A Br atom (bonded to H, and to Hf of the surface) of intact adsorbed HBr on (001) facet of monoclinic-phase HfO2, fluorinated to 7.6 bridging F per nm² (surface concentration Γ = 0.95 nm⁻²) was studied in PBEsol ΔSCF on r2SCAN+rVV10 geometries (remark: not checked against measurements; one of several forms of this termination; the surface is metastable, as it has a lower form; at best metastable, as a reacted form is lower), where its Br 3d5/2 binding energy shift relative to Br bonded to H in gas-phase HBr equals -0.48 eV.

Within PBEsol ΔSCF on r2SCAN+rVV10 geometries, a Br atom (in BrSi; bonded to Si) of reacted SiBr4 (split into BrSi (on Co) and 3 × Br (on Co)) on clean Co(0001) surface (surface concentration Γ = 1.19 nm⁻²) (remark: not checked against measurements; other products may be lower) is found to have a BE(Br 3d5/2) + Φ(adsorbate-free surface) − BE(Br 3d5/2, Br bonded to Si in SiBr4 gas) of -2.06 eV.

Within HSE06 ΔSCF on r2SCAN+rVV10 geometries, a Br atom (no bond to the surface; accepting 3 H bonds from N) of reacted HBr (split into Br (with no bond to the surface) and H (on N)) on β-Si3N4(10-10) termination carrying 4.5 NH2 + 4.5 NH per nm² (surface concentration Γ = 0.76 nm⁻²) (remark: not checked against measurements; other products may be lower) is found to have a Br 3d5/2 binding energy shift relative to Br bonded to H in gas-phase HBr of -5.49 eV.